Simulation summary

When an O vacancy close to the SiO₂/Al₀.₂₅Ga₀.₇₅N interface for the two polar orientations of Al₀.₂₅Ga₀.₇₅N (interface 2, Al₀.₂₅Ga₀.₇₅N (0001̄) (N face)/amorphous SiO₂, d = 1.4 Å into the SiO₂, site bonded to 2 Si atoms) is calculated with HSE06 (remark: one site in one model; not converged with the cell's size; this method missed its lab check), the defect transition level (+2/0) above E_V of Al₀.₂₅Ga₀.₇₅N is 1.98 eV, the CTL (+2/0) depth below the Al₀.₂₅Ga₀.₇₅N CBM is 1.74 eV, the defect level (+2/0) above E_V of a-SiO₂ is 2.84 eV and the trap depth below the conduction band of amorphous SiO₂, +2/0 transition is 4.63 eV.
We ran HSE06 on r2SCAN geometries on an O atom (neighbours Ga at 1.90 Å (which has 5 O), Zn at 1.99 Å (3 O), In at 2.20 Å (5 O), In at 2.22 Å (5 O); 2.56 Å from the defect) at interstitial H (charge -1; as H on metal; nearest metals Zn at 1.8 Å, In at 1.9 Å, Ga at 2.9 Å, Zn at 2.9 Å and In at 3.1 Å) in amorphous oxide with a metal composition of In:Ga:Zn = 1:4:1 (remark: such values missed their lab check; a learned potential made the glass; usually not the lowest form at this charge) and found that its ¹⁷O quadrupolar coupling constant C_Q is 3.08 MHz and its quadrupole asymmetry parameter η is 0.54.
When thermal ALD of HfSi on Si-terminated HfSi(210) (axes b < c < a) from HfCpCl3, then SiH2Cl2 (doses: 10 Pa for 2 s then 100 Pa for 10 s, with 5 s purges) is calculated with a mean-field microkinetic model on rev-vdW-DF2 (worse than guessing on published processes) (remark: this model missed its lab check; the model has no sink for the precursor's carbon, so any that stays limits growth; no growth of HfSi, with solid SiC favoured; that may be false, as this functional puts deposition too far uphill), the net Hf deposition per ALD cycle at 400 °C is 0.00 atoms/nm² and the net Si deposition per ALD cycle at 400 °C is 0.00 atoms/nm².
When a Si atom (bonded to 4 O at 1.60 to 1.65 Å; 3.1 Å from the defect's centre; 1.7 Å into the amorphous SiO2 from the interface) at interstitial H (charge -1; 1.1 Å into the orthorhombic HfO2 from the interface) in a stack of orthorhombic HfO₂(100) film on an amorphous SiO₂ substrate is calculated with r2SCAN ΔSCF on HSE06 geometries (remark: atoms' shifts narrowly missed their lab check; one small model of the interface; the frozen core made Si's shifts 12% too large in test molecules), the Si 2p chemical shift relative to the same atom in the absence of the defect is -0.33 eV.